DFT results

With r²SCAN+rVV10, we obtain for the reaction PH2C(CH3)3(g) → PHC(CH3)3* + H* (dissociative adsorption) at the two atoms of one dimer (bare As and bare As) on clean AlAs(001)-c(4×4)β surface (mid-block dimer, 1.28 nm² cell) a TS bond length of the new P-As bond of 2.53 Å, a TS bond length of the new H-As bond of 1.65 Å, a saddle-point distance R(P···H) of the bond broken in the reaction of 1.93 Å and a lower bound on the magnitude of the TS imaginary frequency of 520 cm⁻¹.